Calculated properties

| compound | space group | case | theory | remark | Ga 2p XPS chemical shift relative to the defect-free host [eV] |
|---|---|---|---|---|---|
| InGaZnO4 | P2/m, monoclinic | complex of an indium vacancy defect and a gallium-on-zinc antisite defect (Vac_In–Ga_Zn), Ga and Zn ordered in rows, charge -2, on the In site with 6 O at 2.15 to 2.21 Å, atom: Ga with 5 O at 1.82 to 2.35 Å, part of the defect | PBEsol ΔSCF on r2SCAN geometries | such values missed their lab check, which had only other elements | -0.32 |